Simulation summary

[ωB97X-D3(BJ)] gaseous YCp2(SiH3), name: bis(cyclopentadienyl)(silyl)yttrium: Y Hirshfeld charge = 0.56 e, Hirshfeld group charge q(Cp) per ligand = -0.10 e, total charge of the silyl moiety in the Hirshfeld scheme = -0.36 e
[ωB97X-D3(BJ)] gaseous Y(iPr-fmd)3, name: tris(N,N'-diisopropylformamidinato)yttrium: Y Hirshfeld charge = 0.64 e, Hirshfeld charge on each N,N'-diisopropylformamidinato ligand = -0.21 e